When C11H16O5 in P-1 is calculated with r2SCAN+SOC, the valence spin splitting is 0.00 meV, the valence spin splitting coefficient α is 0.00 eV Å, the conduction spin splitting is 0.00 meV and the conduction spin splitting coefficient α is 0.00 eV Å.
When La2PtZn3Al4 in P-4m2 is calculated with DFT-r2SCAN, the electrons per atom (filled shells, Zn 3d) is 9.9, the band centre from the Fermi level (filled shells, Zn 3d) is -7.55 eV, the electrons per atom (filled shells, Al 3p) is 2.6 and the band centre from the Fermi level (filled shells, Al 3p) is -2.80 eV.
When HfTi3Fe4 in P4/mmm is calculated with DFT-r2SCAN, the volume is 13.3 Å³/atom.
We ran r2SCAN+rVV10 on InGa2I3 in I4/mmm and found that its distance to the next valence band is 0.75 eV.
When Sc2ZrRh5Ge2 in P4/mbm is calculated with DFT-r2SCAN, the mean Bader charge (Sc) is 1.67 e, the mean Bader charge (Zr) is 1.67 e, the mean Bader charge (Rh) is -1.01 e and the mean Bader charge (Ge) is 0.03 e.
We ran DFT-r2SCAN on Sr2MgSbO6 in R-3 and found that its magnetisation is 0.091 T and its spin polarisation at Fermi level is -98 %.
When Y6Bi3Sb2Se in C2/m is calculated with r2SCAN+rVV10, the mean Bader charge (Y) is 1.72 e, the mean Bader charge (Bi) is -1.71 e, the mean Bader charge (Sb) is -1.82 e and the mean Bader charge (Se) is -1.54 e.
When Sr2PdPt3Al4 in P-4m2 is calculated with DFT-r2SCAN, the absorption of a small sphere in water (400 to 700 nm) is 31 μm²/μm³ and the absorption of a small sphere in water (700 to 1350 nm) is 4.6 μm²/μm³.